Computed values

r²SCAN+rVV10 gives Ru(acac)3 adsorbed on bare Cu(111) (non-dissociative adsorption, θ = 0.67 nm⁻²) (remark: this method missed its lab check) an adsorbate binding energy E_b (more negative = stronger binding) of -1.22 eV.

rev-vdW-DF2 gives HCl/Mo(110) (remark: this method missed its lab check; some starts fell apart, so it may be short-lived) an adsorption energy ΔE_ads (exothermic negative) of -0.36 eV.

ωB97M-V//r²SCAN+rVV10 gives Zr(NMe2)4 adsorbed on α-cristobalite SiO2(101) with 4.9 Si-CH3 per nm² (non-dissociative adsorption, θ = 0.61 nm⁻²) (remark: not checked against measurements) an adsorbate binding energy E_b (more negative = stronger binding) of -0.66 eV.

rev-vdW-DF2 predicts that thiophene adsorbed on bare Ru(0001) (non-dissociative adsorption, θ = 0.99 nm⁻²) (remark: the same calculation in r2SCAN+rVV10 missed its lab check; at best metastable, as a reacted form is lower in r2SCAN+rVV10) has an adsorbate binding energy E_b (more negative = stronger binding) of -2.68 eV.

ωB97M-V//r²SCAN+rVV10 gives CH3F on the 2×1 Si(100) surface, each dimer half OH- and half H-terminated, with the OH ends all on one side of the row (non-dissociative adsorption, θ = 0.85 nm⁻²) (remark: not checked against measurements) an adsorbate binding energy E_b (more negative = stronger binding) of -0.33 eV.

ωB97M-V//r²SCAN+rVV10 gives adsorbed SiI4 on a fluorinated α-Al2O3 (0001) surface carrying 15.3 bridging F atoms per nm² (non-dissociative adsorption, θ = 0.73 nm⁻²) (remark: not checked against measurements) an adsorbate binding energy E_b (more negative = stronger binding) of -0.49 eV.

r²SCAN+rVV10 gives SO2 adsorbed on hydroxylated monoclinic HfO2(-111), with 2.3 terminal OH and 2.3 bridging OH per nm² (coverage 0.76 per nm², intact) (remark: not checked against measurements) an adsorbate binding energy E_b (more negative = stronger binding) of -1.72 eV.

CCSD(T)-corrected RPA+rSE//r²SCAN+rVV10 gives CO adsorbed on β-Si3N4(0001) with 6.0 NH2 and 6.0 NH per nm² (coverage 0.67 per nm², intact) (remark: not checked against measurements; at best metastable, as a reacted form is lower in r2SCAN+rVV10) an adsorbate binding energy E_b (more negative = stronger binding) of -0.12 eV.

r²SCAN+rVV10//rev-vdW-DF2 gives O2 adsorbed on N/Ti-terminated TiN(100) (remark: the same calculation in rev-vdW-DF2 missed its lab check) an adsorption energy ΔE_ads (exothermic negative) of -3.20 eV and a formation energy ΔE_f with respect to gaseous H2O and H2 of 1.77 eV.